Calculated properties

Task: estimate the hybrid DFT (HSE06) result for Y3InO6 [Ia-3] (temperature: 300).
Answer: largest principal value of the lattice thermal conductivity tensor at 300 K (HSE06, phonon BTE) 8.72 W/(m·K), average isotopically pure lattice thermal conductivity at 300 K (BTE, HSE06) 8.76 W/(m·K), fractional four-phonon scattering rate Γ_4/Γ_tot of heat-carrying phonons at 300 K from the HSE06 Boltzmann transport equation (BTE) 2.8 %, phonon mean free path at 50% cumulative lattice thermal conductivity at 300 K (BTE, HSE06) 80.7 nm, phonon thermal conductivity along a at 300 K from the BTE with HSE06 force constants 8.72 W/(m·K) and κ_ph,b (300 K, HSE06 BTE) 8.72 W/(m·K)

Task: estimate the hybrid DFT (HSE06) result for TmCu3S3 [R-3].
Answer: largest principal value of the lattice thermal conductivity tensor at 300 K (HSE06, phonon BTE) 1.36 W/(m·K)